Calculated properties

LDA predicts that AgAlSeTe (space group Cc) has a computed band gap E_g of 0.9 eV.

HSE06 predicts that MnP-type VS (+2.25% shear strain between [001] and [100]) has a computed band gap E_g of 0.0 eV.